Calculations on Au2Ag2SnBi intermetallic [I4mm, #107] with SG4 yield a N(E) within ~0.4 eV of EF of 0.342 states/eV per atom.
With DFT-r2SCAN, we obtain for V6CrOs4Ru intermetallic [Imm2, #44] a N(E) within ~0.4 eV of EF of 1.020 states/eV per atom, a shear modulus (VRH average) of 135.4 GPa, a polycrystalline Young's modulus (Hill) of 352.3 GPa, an alloy formation enthalpy from the Immm parent compounds V6CrRu5 and V6CrOs5 of -6.236 meV/atom, a polycrystalline Poisson's ratio ν (Hill average) of 0.301 and a longitudinal wave velocity of the polycrystalline aggregate of 6.112 km s⁻¹.
Calculations on Se substituting for C (4-fold site) in Al8C3N4 [R-3m] (1 in 12) with r2SCAN+SOC yield a N(E) within ~0.4 eV of EF of 0.049 states/eV per atom.
With TASK, we obtain for ScHfPd4Ga2 intermetallic [P-6m2, #187] a N(E) within ~0.4 eV of EF of 0.479 states/eV per atom.
Calculations on PtCu6Zn intermetallic [P-6m2, #187] with DFT-r2SCAN yield a N(E) within ~0.4 eV of EF of 0.330 states/eV per atom.
Calculations on a Bi dopant on a Ge site (Bi(Ge)) (site 1 of 2) in IrPd3Ge2Si2 [Pm, #6] (substituted fraction x = 1/8) with DFT-PBEsol yield a N(E) within ~0.4 eV of EF of 0.274 states/eV per atom.
With DFT-r2SCAN, we obtain for Mg4RhCu3 intermetallic [P4/mmm, #123] a N(E) within ~0.4 eV of EF of 0.379 states/eV per atom.
Calculations on Cl substituting for N (site 1 of 2) in γ-Nb4N3 [I4/mmm] (1 in 15) with r2SCAN+SOC yield a N(E) within ~0.4 eV of EF of 0.386 states/eV per atom.
With MS-B86bl, we obtain for a Nb dopant on a Hf site (Nb(Hf)) in full-Heusler HfNi2Sn (substituted fraction x = 1/8) a N(E) within ~0.4 eV of EF of 0.490 states/eV per atom.
Calculations on a neutral missing Sn atom (V(Sn)) in zirconium tin oxide Zr6Sn2O [P4/mnc, #128] (36 atoms/cell) with DFT-r2SCAN yield a N(E) within ~0.4 eV of EF of 0.753 states/eV per atom.
Calculations on Ir3Pt [I4/mmm] with optB88-vdW yield a N(E) within ~0.4 eV of EF of 1.111 states/eV per atom.
With HISS, we obtain for a neutral missing Co atom (V(Co)) in RuIr3Co3 intermetallic [P6_3/m, #176] (28 atoms/cell) a N(E) within ~0.4 eV of EF of 0.355 states/eV per atom, a spin polarization near the Fermi level of 21.68 %, a net spin magnetic moment per cell of 36.88 μB and a maximum local spin moment of 2.334 μB.
Calculations on a C dopant on a S site (C(S)) (site 3 of 3) in tantalum palladium sulfide Ta2PdS6 [C2/m, #12] (substituted fraction x = 1/18) with DFT (LDA) yield a N(E) within ~0.4 eV of EF of 0.211 states/eV per atom.
Calculations on a neutral missing C atom (V(C)) (site 2 of 5) in Nb2Si3C5 [P3m1, #156] (40 atoms/cell) with HSEsol yield a N(E) within ~0.4 eV of EF of 0.279 states/eV per atom.
Calculations on a neutral missing Ni atom (V(Ni)) (site 1 of 3) in Cr3Ni5 intermetallic [Cmmm, #65] (32 atoms/cell) with HLE17 yield a N(E) within ~0.4 eV of EF of 1.147 states/eV per atom, a spin polarization near the Fermi level of 49.88 %, a net spin magnetic moment per cell of 50.86 μB and a maximum local spin moment of 3.904 μB.
With BEEF-vdW, we obtain for the zirconium nickel silicide Zr2NiSi2 [C2/m, #12] a N(E) within ~0.4 eV of EF of 0.550 states/eV per atom.